Computed values

crystal  space group  theory  result
C12H20  P-1, triclinic  r2SCAN+rVV10  distance to the next valence band 1.34 eV
Ba6Ge2Bi  Immm, orthorhombic  r2SCAN  volume 42.4 Å³/atom
InZrF5  C2/c, monoclinic  r2SCAN shifted to the HSE06 gap  onset of direct absorption at 1 per μm 4.43 eV; calculated onset above band gap 0.12 eV; onset of direct absorption at 10 per μm 4.98 eV; direct absorption at 589 nm 0.00 per μm; efficiency of an ideal solar cell 0.5 μm thick by direct absorption 0.0 %
Li4MnSbO6  C2  r2SCAN+U  electrons per atom (filled shells, Mn 3d) 4.9; band centre from the valence band top (filled shells, Mn 3d) -4.04 eV; electrons per atom (filled shells, Sb 5s) 0.7; band centre from the valence band top (filled shells, Sb 5s) -8.96 eV; electrons per atom (filled shells, Sb 5p) 1.1; band centre from the valence band top (filled shells, Sb 5p) -5.90 eV